Compound	Space group	Method	ΔHf [eV per atom]
Na4Al3I13	R3m	PBE	-0.93
Ca3Al4B12	I4/mmm	r2SCAN	-0.39
Zn3H2Cl4	P42/m	r2SCAN	-0.84
MS2-LiB	-	PBE	-0.18
YHg3Br6	C2/m	r2SCAN+rVV10	-1.12
K2Mo3O10	C2/c	r2SCAN	-2.21
Ba2FeSbO6	P3m1	r2SCAN	-2.32
Li4TiSe4	I-42m	r2SCANh	-1.40
K2VAsO5	Pmc21	r2SCAN	-2.16
Pd3P2S8	P-3m1	PBE	-0.34
Sr2ScPaO6	I4/m	r2SCAN	-3.62
HoAuIn	P-62m	r2SCAN	-0.87
CaMn2P2	P-3m1	r2SCAN	-0.99
YRe2B6	Immm	PBE	-0.40
HgPdF4	P21/c	r2SCAN	-1.50
Li6NBr3	P21/c	r2SCAN	-1.23
Ba5AgSb3	P63/mcm	r2SCAN	-1.11
SrMg(CO3)2	R32	r2SCAN	-2.30
CsRbWO4	Pnma	HSEsol	-2.21
Nb7Ga	Im-3m	PBE	-0.07
LaHBr2	P63/mmc	r2SCAN+rVV10	-1.83
CoNi	R-3m	r2SCAN	0.01
IrSb2	P21/c	r2SCAN+rVV10	-0.43
Ta3N4	I-43d	r2SCAN	-0.83